{"formula": "methylated amorphous SiO₂ as a model for SiOCH, with 2.8 Si–CH₃ nm⁻² and 1.4 OH nm⁻²", "case": "reaction O-H* + Ru(C6H6)(chd) → O-Ru(C6H6)(chd·H)* (Ru(C6H6)(chd) = (benzene)(1,3-cyclohexadiene)ruthenium) at a full inhibitor layer of bis(dimethylamino)dimethylsilane (bound by SiMe2(NMe2)2 + H* → SiC4H12N* + C2H7N; 0.7 per nm²), lateral cell area: 1.45 nm²", "xc": "r2SCAN+rVV10", "remark": "a spectator ligand has slipped on or left its metal; one patch of a glass that a learned potential made; the slab may have a lower form", "partial charge of the reacting O atom at the transition state from Bader analysis [e]": -1.47, "partial charge of the reacting H atom at the transition state from Bader analysis [e]": 0.31, "partial charge of the reacting Ru atom at the transition state from Bader analysis [e]": 0.77, "partial charge of the reacting C atom at the transition state from Bader analysis [e]": -0.17}